tetragonal BaTiO3 in P4mm, Pd on Ti's site
functional: r²SCAN with HSE06 band edges
remark: the perfect host is probably unstable at 0 K
zero phonon line (hole capture at charge -1): 1.79 eV
relaxation energy (hole capture at charge -1): 0.94 eV
mean phonon energy (hole capture at charge -1): 60 meV
lower bound on the Huang Rhys factor (hole capture at charge -1): 15.7
classical barrier to nonradiative capture (hole capture at charge -1): 0.19 eV
emission width at 300 K (hole capture at charge -1): 0.62 eV

h-boron nitride in P63/mmc, (C(B)–N(B)) defect complex, at the measured lattice, charge 0, spin 1/2, about C1 symmetry, nucleus: B with 3 N at 1.43 to 1.44 Å, 2.42 Å from the atom with the most spin, the lower in isotropic coupling's size of 2 such
functional: PBEsol on HSE06 geometries
isotropic ¹¹B hyperfine coupling a: 13.4 MHz
axial ¹¹B hyperfine coupling b (A∥ = a + 2b): 2.07 MHz
quadrupole coupling eQVzz/h of ¹¹B: 3.32 MHz
net spin on the atom (in its Voronoi cell): 0.012 electrons